With LAK on r2SCAN geometries, we obtain for an In atom (bonded to 6 O; 2.67 Å from the defect) at interstitial H (charge -1; as a hydroxyl; nearest metals Ga at 2.5 Å, In at 2.7 Å, In at 2.9 Å, In at 2.9 Å and Zn at 3.0 Å) in InGaZnO₄ in the amorphous state (remark: such values missed their lab check, which had only other elements; a learned potential made the glass; it may ionize in a larger cell; metals trap two of the electrons, and in HSE06 such forms are almost never as stable as charge +1; includes a lasting rearrangement of the glass) a ¹¹⁵In NQCC (C_Q) of -211 MHz.
With LAK on r2SCAN geometries, we obtain for an In atom (bonded to 5 O; to 6 O without the defect; 2.66 Å from the defect) at an O vacancy (charge 0; the missing O was bonded to 3 In and 1 Zn; nearest metals In at 2.0 Å, In at 2.0 Å, In at 2.7 Å, Zn at 2.7 Å and Zn at 2.9 Å) in amorphous In-Zn oxide (In:Zn = 1:3) (remark: such values missed their lab check, which had only other elements; a learned potential made the glass; it may ionize in a larger cell) a ¹¹⁵In NQCC (C_Q) of 248 MHz.
Calculations on an In atom (bonded to 5 O; 3.60 Å from the defect) at interstitial H (charge +1; as a hydroxyl; nearest metals Zn at 2.4 Å, Zn at 2.5 Å, Zn at 2.6 Å, In at 2.8 Å and In at 3.6 Å) in amorphous InGaZnO_x (In/Ga/Zn molar ratio 4/2/3) with DFT-r2SCAN (remark: such values missed their lab check, which had only other elements; a learned potential made the glass; includes a lasting rearrangement of the glass) yield a ¹¹⁵In NQCC (C_Q) of -285 MHz and an asymmetry parameter of the nuclear quadrupole interaction of 0.28.
Calculations on an In atom (bonded to 6 O; 3.97 Å from the defect) at an O vacancy holding one H (charge -1; as H on metal; the missing O was bonded to 1 In and 2 Zn; nearest metals Zn at 1.9 Å, Zn at 2.2 Å, In at 2.4 Å, In at 2.8 Å and Zn at 3.1 Å) in amorphous InGaZnO_x (In/Ga/Zn molar ratio 2/1/3) with LAK on r2SCAN geometries (remark: such values missed their lab check, which had only other elements; a learned potential made the glass; it may ionize in a larger cell; metals trap two of the electrons, and in HSE06 such forms are almost never as stable as charge +1) yield a ¹¹⁵In NQCC (C_Q) of 197 MHz.